Relaxed structures from a DFT study of interstitial O near the interface of HfO2 on Si(001)

They can include metastable forms and reference structures, such as a clean host or a free molecule. Learned potentials proposed many of the starting structures, and made any amorphous part.

A periodic cell (H4Hf39O91Si104, charge -1, net moment 1 μB), relaxed in r2SCAN:
238
Lattice="10.8885 0 0 0 10.8885 0 -0.3885 -0.5417 31.6355" pbc="T T T"
O 6.608 9.668 0.066
O 1.248 4.189 0.293
Si 7.646 8.383 0.424
O 1.545 9.67 0.378
Si 5.525 10.828 0.546
Si 2.42 3.074 0.565
Si 0.012 5.21 0.649
Si 5.886 4.958 0.735
Si 2.492 8.364 0.705
Si 7.55 3.212 0.783
Si 9.397 9.467 1.657
Si 1.331 1.426 1.862
Si 4.028 4.096 1.932
Si 1.213 6.814 1.904
Si 6.715 6.795 1.915
Si 4.05 9.572 1.927
Si 6.67 1.411 1.964
Si 9.376 4.072 1.99
Si 8.154 0.013 3.127
Si 2.634 0.04 3.231
Si 10.792 2.681 3.245
Si 2.642 5.49 3.237
Si 10.702 8.181 3.184
Si 5.28 2.701 3.338
Si 8.099 5.515 3.326
Si 5.358 8.16 3.266
Si 1.213 9.546 4.536
Si 6.768 9.553 4.538
Si 9.434 1.335 4.597
Si 1.268 4.101 4.573
Si 6.682 4.11 4.615
Si 3.962 6.836 4.628
Si 3.944 1.35 4.677
Si 9.449 6.855 4.662
Si 5.372 -0.016 5.938
Si 8.053 2.715 5.936
Si 2.568 8.191 5.935
Si 10.771 -0.014 5.96
Si 2.585 2.741 5.979
Si 5.314 5.457 5.978
Si 10.811 5.457 5.959
Si 8.058 8.205 5.969
Si 1.224 1.367 7.311
Si 6.694 1.359 7.321
Si 3.954 4.091 7.343
Si 9.421 4.085 7.281
Si 1.252 6.816 7.34
Si 6.686 6.833 7.304
Si 3.97 9.527 7.279
Si 9.409 9.536 7.346
Si 2.606 0.003 8.629
Si 8.056 5.454 8.625
Si 8.037 -0.001 8.702
Si 5.319 2.711 8.681
Si 10.756 2.728 8.663
Si 2.598 5.447 8.71
Si 5.3 8.162 8.659
Si 10.756 8.16 8.694
Si 3.926 1.345 10.026
Si 9.405 1.379 10.031
Si 6.7 4.109 9.99
Si 9.39 6.779 10.04
Si 1.259 9.534 10.003
Si 6.638 9.515 10.039
Si 1.216 4.069 10.053
Si 3.976 6.804 10.054
Si -0.095 0.015 11.351
Si 5.256 -0.018 11.395
Si 2.572 2.694 11.41
Si 8.049 2.77 11.358
Si -0.14 5.426 11.42
Si 5.338 5.416 11.39
Si 7.974 8.105 11.376
Si 2.594 8.171 11.378
Si 6.607 1.447 12.635
Si 9.383 9.514 12.593
Si 3.964 4.052 12.736
Si 1.266 6.789 12.733
Si 1.219 1.342 12.809
Si 9.388 4.075 12.807
Si 6.649 6.744 12.822
Si 3.907 9.502 12.801
Si 8.006 0.057 13.813
Si 10.706 8.159 13.965
Si 5.29 2.706 14.142
Si 2.663 5.427 14.102
Si 2.56 -0.021 14.202
Si -0.112 2.737 14.18
Si 8.013 5.376 14.218
Si 5.234 8.093 14.151
Si 6.695 9.605 15.152
Si 9.25 1.33 15.309
Si 9.482 6.775 15.416
Si 1.133 9.428 15.437
Si 1.323 4.103 15.519
Si 3.975 1.313 15.567
Si 6.608 4.028 15.619
Si 3.933 6.735 15.648
Si 8.108 8.337 16.432
Si 10.327 10.6 16.554
Si 5.554 -0.015 16.748
Si 0.346 5.871 16.725
Si 1.99 7.626 16.666
Si 7.688 2.292 16.801
Si 2.908 2.96 16.891
Si 5.14 5.201 17.104
O 9.181 9.479 17.188
O 6.64 1.104 17.329
O 6.964 7.639 17.309
O 4.023 4.02 17.561
O 4.987 9.88 17.941
O 10.571 0.427 18.013
H 8.385 2.833 17.992
H 2.161 8.061 18.069
O -0.017 5.412 18.228
O 2.334 2.311 18.275
O 5.725 5.752 18.529
Hf 5.954 7.984 19.028
Hf 9.211 10.216 19.293
O 7.7 8.967 19.381
Hf 0.977 1.384 19.455
O 1.644 10.274 19.515
O 3.882 7.859 19.555
Hf 3.645 9.973 19.685
O 10.552 2.824 19.766
O 8.55 6.132 19.818
O 8.062 0.88 19.854
O 4.309 1.033 19.904
O 5.951 2.996 20.004
Hf 10.085 4.841 19.96
Hf 3.923 3.142 20.213
O 10.095 8.72 20.276
Hf 6.803 4.937 20.432
O 2.451 4.524 20.471
O 8.479 3.757 20.644
O 5.462 9.689 20.587
O 6.498 7.117 20.735
O 10.462 0.358 20.764
Hf 6.224 0.852 20.751
O 4.785 5.033 21.035
O 2.064 1.94 21.06
Hf 3.3 6.583 21.12
Hf 8.367 7.832 21.158
Hf 9.181 1.986 21.368
O 0.32 5.257 21.527
Hf 0.831 9.55 21.46
O 1.491 7.618 21.564
O 2.924 10.043 21.61
O 7.589 9.884 21.854
O 7.277 1.914 22.145
O 4.032 2.844 22.237
Hf 1.625 3.781 22.277
O 4.388 7.638 22.297
O 9.102 6.324 22.389
O -0.257 2.802 22.543
O 6.87 4.946 22.466
O 5.212 0.428 22.612
Hf 3.168 0.836 22.739
Hf 5.669 9.079 22.73
O 10.143 8.708 22.817
O 3.005 5.396 22.92
Hf 0.123 6.732 22.995
O 1.032 -0.28 23.236
Hf 5.002 4.503 23.221
O 7.393 7.954 23.228
O 9.187 0.757 23.364
O 1.999 2.232 23.668
Hf 8.592 9.741 23.694
O 0.818 4.992 24.035
Hf 7.798 5.995 24.009
Hf 0.174 1.45 24.089
Hf 6.769 1.485 24.067
O 1.595 7.675 24.331
O 6.055 3.267 24.351
O 6.639 10.343 24.418
O 3.249 -0.271 24.469
O 5.675 5.986 24.49
O 4.928 8.574 24.706
O 9.881 6.62 24.811
Hf 2.582 5.923 24.935
O 3.645 4.175 25.092
O 8.501 4.397 25.177
Hf 1.602 9.526 25.256
O 5.082 1.361 25.521
O 0.2 2.801 25.557
O 7.974 1.505 25.724
O 8.855 9.589 25.659
O 0.663 0.341 25.769
Hf 10.457 4.74 25.757
O 7.591 7.012 25.837
Hf 4.783 10.28 25.829
Hf 5.613 7.251 26.09
Hf 4.299 2.937 26.468
O 1.359 5.563 26.507
O 3.601 6.78 26.476
Hf 9.369 7.742 26.552
O 0.316 8.638 26.727
O 3.061 9.426 26.7
Hf 7.719 3.288 26.82
O 5.852 4.178 26.885
O 6.165 9.19 26.998
Hf 7.977 -0.133 27.267
O 9.693 3.346 27.349
Hf 0.399 1.723 27.404
O 2.437 2.647 27.368
O 9.852 5.95 27.475
O 4.44 0.352 27.879
O 9.753 0.425 27.889
O 7.052 1.711 27.965
Hf 2.219 6.57 28.081
O 6 6.749 28.116
O 8.747 8.863 28.149
O 1.382 0.135 28.492
O 7.753 4.345 28.709
O 3.592 5.259 28.712
Hf 3.052 9.881 28.657
O 4.674 2.945 28.761
Hf -0.179 9.568 28.822
Hf 5.778 4.89 28.874
O 1.723 8.374 28.912
Hf 10.002 4.59 29.014
O 6.936 -0.419 29.137
O 0.447 2.92 29.096
Hf 5.592 1.146 29.248
Hf 2.416 3.57 29.18
O 1.111 5.3 29.177
Hf 6.42 8.496 29.158
O 4.49 8.698 29.393
O 10.302 8.207 30.318
O 7.385 7.324 30.531
O 10.44 -0.233 30.568
O 2.736 2.379 30.749
O 4.676 0.23 30.85
O 5.372 4.821 30.81
O 9.714 5.004 30.93
H 7.394 2.293 30.962
H 2.697 7.178 31.136
Si 10.49 9.325 31.483

A periodic cell (H4Hf39O91Si104, charge -1, net moment 1 μB), relaxed in r2SCAN:
238
Lattice="10.8885 0 0 0 10.8885 0 -0.3885 -0.5417 31.6355" pbc="T T T"
O 1.401 9.374 0.234
O 1.257 4.179 0.266
Si 2.192 7.966 0.415
Si 7.699 8.408 0.401
Si 0.189 10.471 0.421
Si 2.435 3.06 0.548
Si 5.603 10.862 0.558
Si 5.881 4.984 0.741
Si 10.875 5.148 0.667
Si 7.516 3.207 0.774
O 3.703 8.368 0.84
Si 1.271 1.308 1.69
Si 9.384 9.474 1.74
Si 4.03 4.086 1.924
Si 6.75 6.815 1.91
Si 4.184 9.555 1.899
Si 6.712 1.408 1.995
Si 9.359 4.005 1.967
Si 1.107 6.707 2.003
Si 2.61 -0.039 3.133
Si 8.138 -0.01 3.207
Si 10.797 2.601 3.187
Si 10.67 8.15 3.248
Si 5.273 2.676 3.335
Si 2.65 5.452 3.262
Si 8.109 5.481 3.31
Si 5.423 8.166 3.325
Si 1.224 9.515 4.542
Si 3.925 1.278 4.624
Si 9.46 1.311 4.62
Si 1.272 4.023 4.553
Si 6.685 4.084 4.613
Si 3.981 6.818 4.63
Si 6.787 9.535 4.627
Si 9.432 6.797 4.699
Si 8.062 2.694 5.941
Si 2.582 8.162 5.942
Si 5.349 -0.039 5.956
Si 10.789 -0.046 5.976
Si 2.59 2.674 5.966
Si -0.067 5.391 5.954
Si 5.323 5.43 5.984
Si 8.072 8.161 6.021
Si 1.233 1.332 7.333
Si 6.693 1.337 7.323
Si 3.959 4.046 7.331
Si 9.426 4.053 7.301
Si 1.261 6.771 7.333
Si 6.684 6.798 7.337
Si 3.966 9.496 7.304
Si 9.431 9.504 7.371
Si 8.067 5.425 8.643
Si 2.61 -0.029 8.652
Si 8.039 -0.027 8.702
Si 5.327 2.688 8.686
Si 10.761 2.697 8.676
Si 2.608 5.408 8.704
Si 5.301 8.135 8.679
Si 10.776 8.12 8.702
Si 3.935 1.321 10.036
Si 9.404 1.351 10.043
Si 6.706 4.084 10.002
Si 1.266 9.499 10.022
Si 1.223 4.045 10.06
Si 3.976 6.77 10.064
Si 9.403 6.753 10.054
Si 6.645 9.494 10.05
Si -0.094 -0.014 11.351
Si 5.264 -0.037 11.4
Si 2.581 2.671 11.409
Si 8.053 2.746 11.364
Si -0.124 5.406 11.426
Si 5.345 5.391 11.393
Si 2.602 8.14 11.388
Si 7.985 8.084 11.375
Si 6.607 1.431 12.643
Si 9.388 9.492 12.6
Si 3.976 4.024 12.738
Si 1.225 1.319 12.805
Si 9.4 4.056 12.809
Si 6.659 6.724 12.82
Si 1.282 6.76 12.751
Si 3.916 9.482 12.805
Si 8.011 0.04 13.794
Si 10.716 8.141 13.947
Si 5.294 2.686 14.139
Si 2.682 5.399 14.094
Si 5.247 8.074 14.143
Si 2.565 -0.037 14.194
Si -0.098 2.718 14.172
Si 8.023 5.362 14.207
Si 6.698 9.599 15.142
Si 9.249 1.317 15.291
Si 9.492 6.768 15.399
Si 1.133 9.416 15.422
Si 1.335 4.092 15.517
Si 3.978 1.3 15.571
Si 6.613 4.015 15.609
Si 3.946 6.713 15.638
Si 8.125 8.337 16.405
Si 10.332 10.595 16.527
Si 2 7.614 16.637
Si 5.566 -0.02 16.737
Si 0.355 5.872 16.694
Si 7.694 2.28 16.776
Si 2.924 2.962 16.886
Si 5.155 5.192 17.091
O 9.187 9.48 17.19
O 6.649 1.096 17.336
O 7.002 7.642 17.322
O 4.044 4.01 17.596
O 10.582 0.431 17.998
H 8.398 2.822 17.966
H 2.181 8.057 18.038
O 5.008 9.881 17.958
O -0.024 5.423 18.207
O 2.36 2.336 18.302
O 5.742 5.757 18.524
Hf 5.958 7.999 18.991
Hf 9.206 10.233 19.265
Hf 0.967 1.396 19.425
O 7.682 9 19.398
O 1.645 10.291 19.522
O 3.886 7.881 19.558
Hf 3.65 9.989 19.672
O 10.549 2.84 19.762
O 8.552 6.166 19.83
O 8.059 0.893 19.86
O 4.293 1.056 19.918
Hf 10.084 4.864 19.925
O 5.934 3.013 20.008
Hf 3.899 3.167 20.143
O 10.081 8.747 20.275
Hf 6.79 4.966 20.404
O 2.438 4.556 20.457
O 8.465 3.781 20.608
O 5.444 9.727 20.615
Hf 6.216 0.893 20.743
O 6.485 7.142 20.726
O 10.458 0.38 20.757
O 2.047 1.964 21.048
O 4.773 5.065 21.015
Hf 3.298 6.612 21.1
Hf 8.349 7.855 21.145
Hf 9.175 2.018 21.337
Hf 0.823 9.579 21.442
O 0.301 5.279 21.514
O 1.476 7.644 21.553
O 2.915 10.073 21.614
O 7.561 9.917 21.885
O 7.279 1.952 22.144
O 4.005 2.888 22.203
Hf 1.623 3.806 22.248
O 4.374 7.661 22.305
O 9.086 6.354 22.4
O -0.266 2.826 22.533
O 6.853 4.964 22.46
O 5.214 0.49 22.623
Hf 3.173 0.886 22.698
Hf 5.648 9.109 22.724
O 10.125 8.737 22.821
O 2.994 5.426 22.906
Hf 0.11 6.76 22.971
O 1.017 -0.27 23.249
Hf 4.98 4.526 23.188
O 7.366 7.975 23.237
O 9.174 0.773 23.38
O 1.997 2.253 23.653
Hf 8.574 9.759 23.692
Hf 6.748 1.504 24.049
O 0.813 5.039 24.027
Hf 7.771 6.02 23.993
Hf 0.166 1.479 24.058
O 1.594 7.718 24.313
O 5.996 3.271 24.355
O 6.601 10.37 24.439
O 3.262 -0.243 24.455
O 5.657 6 24.493
O 4.914 8.579 24.732
O 9.876 6.659 24.814
Hf 2.578 5.975 24.913
O 3.615 4.216 25.076
O 8.489 4.425 25.169
Hf 1.602 9.58 25.192
O 0.191 2.856 25.513
O 5.075 1.375 25.564
O 7.947 1.523 25.73
Hf 10.448 4.796 25.735
O 8.795 9.607 25.68
O 0.677 0.399 25.768
O 7.582 7.023 25.848
Hf 4.775 10.292 25.831
Hf 5.609 7.258 26.099
Hf 4.297 2.986 26.431
O 1.345 5.635 26.489
O 3.596 6.796 26.491
Hf 9.354 7.763 26.545
O 0.29 8.712 26.678
O 3.028 9.444 26.701
Hf 7.71 3.308 26.8
O 5.852 4.216 26.872
O 6.165 9.205 27.03
Hf 7.946 -0.112 27.265
Hf 0.4 1.82 27.335
O 2.415 2.69 27.341
O 9.694 3.368 27.32
O 9.831 5.979 27.484
O 9.76 0.479 27.849
O 4.421 0.346 27.917
O 7.06 1.735 27.98
Hf 2.213 6.6 28.076
O 5.993 6.776 28.149
O 8.843 8.881 28.198
O 1.372 0.204 28.51
Hf 3.038 9.894 28.642
O 4.658 2.967 28.729
O 7.752 4.353 28.704
O 3.571 5.282 28.727
Hf -0.143 9.708 28.663
Hf 5.768 4.904 28.872
O 1.586 8.421 28.92
Hf 9.971 4.588 29.004
O 6.924 -0.409 29.125
O 0.421 2.919 29.095
O 1.077 5.292 29.094
Hf 2.399 3.584 29.167
Hf 6.364 8.524 29.207
Hf 5.588 1.185 29.255
O 4.406 8.667 29.387
O 7.499 7.381 30.499
O 10.228 10.168 30.524
O 2.738 2.379 30.716
O 5.394 4.834 30.805
H 1.946 6.691 30.781
O 4.728 0.262 30.865
H 7.33 2.274 30.945
O 9.769 5.064 30.925
O 6.239 9.121 31.62

A periodic cell (H4Hf39O91Si104, charge -1, net moment 1 μB), relaxed in r2SCAN:
238
Lattice="10.8885 0 0 0 10.8885 0 -0.3885 -0.5417 31.6355" pbc="T T T"
O 6.639 9.652 0.028
O 1.273 4.153 0.284
Si 7.745 8.429 0.384
O 1.159 9.128 0.402
Si 2.511 3.097 0.539
Si 5.567 10.813 0.562
Si 5.946 4.964 0.73
Si 0.051 5.176 0.659
Si 2.455 8.168 0.734
Si 7.552 3.161 0.789
Si 1.36 1.331 1.686
Si 9.358 9.44 1.816
Si 4.027 9.519 1.842
Si 4.089 4.102 1.929
Si 6.802 6.811 1.888
Si 6.695 1.366 2.009
Si 9.39 4.023 1.958
Si 1.236 6.687 2.017
Si 10.792 2.563 3.148
Si 8.103 -0.053 3.23
Si 2.656 0.014 3.175
Si 5.35 8.122 3.215
Si 10.738 8.137 3.222
Si 5.298 2.676 3.342
Si 2.674 5.385 3.306
Si 8.134 5.481 3.311
Si 1.261 3.967 4.549
Si 1.251 9.527 4.528
Si 9.45 1.289 4.599
Si 6.707 4.084 4.609
Si 3.991 6.793 4.626
Si 6.706 9.487 4.579
Si 3.949 1.307 4.656
Si 9.466 6.804 4.676
Si 8.074 2.682 5.931
Si -0.063 5.372 5.937
Si 2.593 8.156 5.926
Si 5.344 -0.057 5.957
Si 10.792 -0.054 5.959
Si 2.589 2.668 5.984
Si 5.338 5.421 5.981
Si 8.053 8.15 5.971
Si 1.232 1.315 7.329
Si 6.701 1.321 7.306
Si 3.962 4.047 7.327
Si 9.431 4.042 7.29
Si 1.266 6.758 7.309
Si 6.697 6.789 7.322
Si 3.961 9.486 7.301
Si 9.415 9.494 7.332
Si 8.069 5.412 8.634
Si 2.605 -0.043 8.652
Si 8.046 -0.037 8.69
Si 5.329 2.674 8.671
Si 10.766 2.688 8.669
Si 2.611 5.408 8.698
Si 5.309 8.127 8.666
Si 10.766 8.108 8.669
Si 3.936 1.312 10.024
Si 9.409 1.342 10.03
Si 1.228 4.037 10.05
Si 6.705 4.071 9.989
Si 9.402 6.745 10.037
Si 1.254 9.484 10.003
Si 6.649 9.485 10.038
Si 3.981 6.767 10.052
Si -0.092 -0.023 11.348
Si 5.266 -0.047 11.396
Si 2.584 2.663 11.406
Si 8.055 2.736 11.357
Si -0.128 5.397 11.418
Si 5.345 5.383 11.388
Si 2.6 8.136 11.377
Si 7.986 8.075 11.372
Si 6.612 1.421 12.637
Si 9.387 9.486 12.595
Si 3.971 4.025 12.735
Si 1.272 6.764 12.735
Si 1.228 1.311 12.801
Si 9.395 4.048 12.802
Si 6.656 6.717 12.815
Si 3.911 9.475 12.798
Si 8.012 0.032 13.812
Si 10.716 8.14 13.967
Si 5.298 2.685 14.143
Si 2.67 5.404 14.098
Si 5.242 8.07 14.146
Si 2.567 -0.046 14.203
Si -0.102 2.711 14.17
Si 8.021 5.355 14.213
Si 6.699 9.584 15.149
Si 9.259 1.309 15.301
Si 9.485 6.759 15.412
Si 1.138 9.41 15.446
Si 1.326 4.086 15.509
Si 3.981 1.296 15.568
Si 6.615 4.014 15.619
Si 3.937 6.715 15.641
Si 8.112 8.322 16.434
Si 10.325 10.582 16.559
Si 5.567 -0.026 16.746
Si 0.346 5.854 16.717
Si 1.995 7.603 16.666
Si 7.703 2.281 16.791
Si 2.911 2.952 16.88
Si 5.144 5.191 17.103
O 9.177 9.467 17.192
O 6.658 1.09 17.319
O 6.963 7.617 17.3
O 4.029 4.006 17.559
O 5.006 9.875 17.944
O 10.552 0.425 18.014
H 8.403 2.818 17.982
H 2.172 8.025 18.071
O -0.03 5.407 18.219
O 2.316 2.321 18.26
O 5.712 5.752 18.532
Hf 5.954 7.987 19.012
Hf 9.182 10.243 19.301
Hf 0.956 1.41 19.445
O 7.682 8.976 19.361
O 1.653 10.306 19.509
O 3.895 7.898 19.556
O 10.524 2.843 19.747
Hf 3.66 10.011 19.689
O 8.526 6.141 19.802
O 8.032 0.913 19.873
O 4.304 1.074 19.883
O 5.942 3.024 20.02
Hf 10.063 4.86 19.954
Hf 3.903 3.179 20.195
O 10.081 8.748 20.269
O 2.446 4.568 20.452
Hf 6.795 4.956 20.45
O 5.469 9.748 20.613
O 10.448 0.385 20.748
O 8.463 3.778 20.666
O 6.484 7.13 20.736
Hf 6.198 0.917 20.768
O 2.052 1.982 21.04
O 4.777 5.072 21.043
Hf 3.314 6.642 21.126
Hf 8.346 7.867 21.153
Hf 9.164 2.005 21.378
Hf 0.837 9.588 21.437
O 0.31 5.306 21.504
O 1.496 7.653 21.544
O 2.935 10.064 21.603
O 7.64 9.875 21.825
O 7.259 1.938 22.201
O 4.014 2.882 22.214
Hf 1.619 3.833 22.251
O 4.387 7.692 22.327
O 9.09 6.355 22.376
O -0.262 2.862 22.509
O 6.849 4.91 22.505
O 5.18 0.468 22.636
Hf 3.131 0.86 22.744
O 10.181 8.751 22.817
Hf 5.677 9.138 22.757
O 2.989 5.454 22.901
Hf 0.117 6.785 22.969
O 1.073 -0.178 23.165
Hf 4.947 4.542 23.218
O 7.39 7.977 23.228
O 9.232 0.78 23.323
O 2.005 2.301 23.651
Hf 8.615 9.786 23.681
Hf 0.176 1.508 24.041
O 0.815 5.064 24.022
Hf 7.783 6.023 23.99
Hf 6.699 1.483 24.107
O 1.594 7.753 24.306
O 6.708 10.364 24.334
O 5.818 3.218 24.444
O 3.232 -0.201 24.517
O 5.666 6.027 24.477
O 9.87 6.669 24.8
O 4.932 8.653 24.765
Hf 2.567 6.016 24.919
O 3.598 4.276 25.061
O 8.494 4.426 25.165
Hf 1.598 9.577 25.279
O 0.211 2.882 25.498
O 0.594 0.386 25.709
O 5.124 1.287 25.7
O 7.965 1.554 25.701
Hf 10.462 4.812 25.734
O 8.821 9.611 25.667
O 7.584 7.02 25.832
Hf 4.616 10.264 26.012
Hf 5.619 7.283 26.088
Hf 4.383 3.033 26.362
O 1.349 5.679 26.498
O 3.619 6.826 26.47
Hf 9.328 7.761 26.545
O 0.277 8.674 26.678
Hf 7.76 3.329 26.839
O 2.938 9.452 26.786
O 5.916 4.274 26.855
O 6.17 9.226 27.03
Hf 7.938 -0.091 27.239
Hf 0.449 1.828 27.315
O 2.476 2.729 27.284
O 9.738 3.41 27.324
O 9.842 5.996 27.485
O 9.732 0.532 27.819
O 7.056 1.751 27.951
O 4.354 0.295 28.066
Hf 2.249 6.675 28.072
O 6.046 6.797 28.127
O 8.827 8.91 28.174
O 1.351 0.216 28.313
Hf -0.137 9.739 28.555
O 4.695 3.005 28.673
O 7.787 4.361 28.723
O 3.626 5.345 28.715
Hf 5.803 4.931 28.859
O 1.572 8.418 28.944
Hf 10.054 4.623 29.008
O 6.939 -0.382 29.113
O 0.497 2.963 29.063
Hf 2.478 3.632 29.11
O 1.143 5.359 29.131
Hf 2.979 9.954 29.059
Hf 6.382 8.546 29.183
Hf 5.597 1.205 29.252
O 4.437 8.625 29.409
O 7.531 7.41 30.486
O 10.441 10.197 30.461
O 2.825 2.49 30.707
O 5.432 4.812 30.799
O 2.212 -0.513 30.86
O 4.831 0.284 30.887
O 9.808 5.076 30.932
H 7.389 2.237 30.968
H 2.676 6.996 31.162
Si 0.752 10.146 31.533

A periodic cell (H4Hf39O91Si104, charge -2), relaxed in r2SCAN:
238
Lattice="10.8885 0 0 0 10.8885 0 -0.3885 -0.5417 31.6355" pbc="T T T"
O 6.605 9.677 0.084
O 1.267 4.233 0.311
Si 7.729 8.481 0.482
Si 2.507 3.189 0.606
Si 5.549 10.851 0.598
Si 0.023 5.246 0.66
Si 2.375 8.36 0.71
O 0.704 0.458 0.819
Si 7.54 3.199 0.833
Si 5.943 5 0.752
Si 9.359 9.579 1.779
Si 1.436 1.479 1.873
Si 6.762 6.852 1.911
Si 3.982 9.593 1.901
Si 9.38 4.089 1.989
Si 4.073 4.211 1.972
Si 1.142 6.864 1.973
Si 6.664 1.416 2.051
Si 8.092 -0.022 3.235
Si 10.777 2.672 3.241
Si 5.33 8.193 3.247
Si 10.626 8.253 3.229
Si 2.674 0.079 3.302
Si 2.611 5.537 3.275
Si 8.11 5.544 3.34
Si 5.269 2.749 3.374
Si 9.405 1.351 4.622
Si 1.249 4.095 4.583
Si 6.69 4.143 4.64
Si 3.952 6.874 4.645
Si 1.2 9.576 4.559
Si 6.683 9.574 4.604
Si 3.954 1.394 4.741
Si 9.443 6.874 4.704
Si 5.326 0.002 6.018
Si 10.756 0.014 5.983
Si 8.043 2.732 5.967
Si 2.562 2.762 6.014
Si 10.787 5.446 5.978
Si 5.302 5.484 5.992
Si 2.55 8.219 5.959
Si 8.019 8.215 5.987
Si 1.201 1.384 7.344
Si 9.405 4.093 7.318
Si 1.236 6.819 7.346
Si 6.665 6.85 7.335
Si 3.922 9.548 7.335
Si 6.683 1.377 7.355
Si 3.942 4.113 7.36
Si 9.385 9.55 7.353
Si 8.036 5.468 8.648
Si 2.567 0.018 8.673
Si 8.026 0.011 8.722
Si 5.3 2.727 8.701
Si 10.735 2.737 8.697
Si 2.583 5.461 8.728
Si 5.277 8.178 8.685
Si 10.734 8.168 8.696
Si 3.907 1.36 10.047
Si 6.683 4.12 10.009
Si 1.225 9.539 10.026
Si 9.39 1.383 10.059
Si 1.204 4.079 10.071
Si 3.958 6.814 10.076
Si 9.375 6.792 10.056
Si 6.624 9.528 10.057
Si -0.118 0.016 11.377
Si 5.238 -0.007 11.408
Si 2.557 2.704 11.428
Si 8.032 2.777 11.372
Si 5.321 5.425 11.406
Si 10.734 5.437 11.431
Si 7.959 8.115 11.392
Si 2.572 8.182 11.391
Si 6.589 1.456 12.645
Si 9.364 9.519 12.615
Si 3.952 4.059 12.75
Si 1.253 6.795 12.745
Si 1.204 1.346 12.822
Si 9.376 4.082 12.815
Si 6.634 6.751 12.834
Si 3.889 9.51 12.81
Si 7.987 0.069 13.817
Si 10.693 8.159 13.972
Si 5.274 2.71 14.148
Si 2.652 5.434 14.108
Si 2.544 -0.018 14.211
Si -0.126 2.742 14.186
Si 8 5.381 14.223
Si 5.216 8.098 14.156
Si 6.683 9.609 15.147
Si 9.236 1.336 15.313
Si 9.474 6.772 15.42
Si 1.121 9.427 15.443
Si 1.314 4.107 15.519
Si 3.966 1.312 15.571
Si 6.598 4.027 15.62
Si 3.921 6.737 15.656
Si 8.093 8.332 16.418
Si 10.308 10.594 16.543
Si 5.551 -0.016 16.743
Si 0.337 5.871 16.725
Si 1.977 7.625 16.672
Si 7.676 2.293 16.803
Si 2.901 2.963 16.883
Si 5.133 5.198 17.099
O 9.159 9.478 17.18
O 6.63 1.104 17.336
O 6.944 7.621 17.283
O 4.02 4.014 17.571
O 4.993 9.867 17.931
O 10.552 0.416 18.006
H 8.368 2.836 17.997
H 2.144 8.058 18.075
O -0.025 5.401 18.226
O 2.329 2.317 18.271
O 5.722 5.741 18.527
Hf 5.958 7.964 19.01
Hf 9.194 10.206 19.285
Hf 0.962 1.376 19.429
O 7.699 8.936 19.353
O 3.895 7.856 19.54
O 1.652 10.273 19.486
O 10.532 2.81 19.74
Hf 3.658 9.968 19.661
O 8.524 6.103 19.779
O 8.041 0.87 19.857
O 4.298 1.032 19.879
Hf 10.064 4.825 19.945
O 5.944 2.982 19.991
Hf 3.905 3.14 20.165
O 10.095 8.705 20.245
O 2.451 4.525 20.44
Hf 6.798 4.92 20.42
O 8.464 3.736 20.644
O 5.475 9.702 20.58
O 10.457 0.345 20.738
Hf 6.202 0.877 20.742
O 6.492 7.1 20.733
O 2.053 1.938 21.028
O 4.784 5.028 21.017
Hf 3.319 6.592 21.105
Hf 8.361 7.824 21.139
Hf 9.171 1.965 21.36
Hf 0.842 9.537 21.415
O 0.321 5.251 21.491
O 1.5 7.603 21.523
O 2.937 10.017 21.577
O 7.641 9.821 21.813
O 7.269 1.895 22.171
O 4.024 2.834 22.19
Hf 1.628 3.777 22.238
O 9.099 6.297 22.346
O 4.387 7.647 22.304
O -0.257 2.807 22.505
O 6.858 4.87 22.47
O 5.201 0.419 22.603
Hf 3.155 0.815 22.707
Hf 5.69 9.08 22.734
O 10.179 8.691 22.791
O 3.005 5.394 22.883
Hf 0.125 6.724 22.952
O 1.075 -0.251 23.155
Hf 4.969 4.483 23.201
O 7.406 7.922 23.219
O 9.231 0.729 23.308
O 2.014 2.234 23.631
Hf 8.62 9.73 23.668
Hf 0.187 1.441 24.028
O 0.828 4.993 23.996
Hf 7.791 5.957 23.965
Hf 6.727 1.439 24.084
O 1.612 7.681 24.279
O 6.703 10.312 24.323
O 5.887 3.186 24.403
O 3.263 -0.264 24.458
O 5.673 5.971 24.459
O 4.95 8.582 24.735
O 9.877 6.59 24.769
Hf 2.585 5.94 24.89
O 3.618 4.194 25.046
O 8.507 4.356 25.137
Hf 1.634 9.522 25.223
O 0.235 2.801 25.493
O 5.121 1.262 25.64
O 8.842 9.542 25.641
O 0.598 0.302 25.691
O 7.983 1.484 25.684
Hf 10.472 4.726 25.713
O 7.59 6.936 25.812
Hf 4.67 10.22 25.958
Hf 5.633 7.232 26.083
Hf 4.373 2.966 26.381
O 3.636 6.751 26.442
O 1.366 5.578 26.46
Hf 9.328 7.674 26.51
O 0.296 8.57 26.628
O 2.983 9.421 26.715
Hf 7.762 3.264 26.821
O 5.913 4.199 26.853
O 6.199 9.175 26.988
Hf 7.961 -0.166 27.234
Hf 0.453 1.74 27.321
O 2.484 2.644 27.296
O 9.742 3.331 27.303
O 9.862 5.916 27.456
O 9.751 0.438 27.852
O 7.085 1.684 27.931
O 4.406 0.247 28.014
Hf 2.272 6.55 28.031
O 6.078 6.735 28.125
O 8.82 8.818 28.123
O 1.359 0.127 28.285
Hf -0.077 9.597 28.458
O 4.711 2.931 28.694
O 7.8 4.296 28.703
O 3.649 5.247 28.695
O 1.697 8.308 28.817
Hf 5.816 4.87 28.868
Hf 10.057 4.546 28.997
Hf 3.046 9.864 28.976
O 6.979 -0.444 29.105
O 0.493 2.875 29.062
Hf 2.478 3.552 29.13
O 1.154 5.264 29.114
Hf 5.629 1.138 29.246
Hf 6.461 8.477 29.201
O 4.523 8.6 29.403
O -0.299 9.407 30.385
O 7.536 7.435 30.577
O 2.241 10.275 30.739
O 2.806 2.499 30.771
O 5.455 4.814 30.802
O 4.848 0.302 30.893
O 9.791 5.053 30.893
H 7.374 2.273 31.008
H 2.696 7.106 31.24
Si 0.9 9.67 31.435
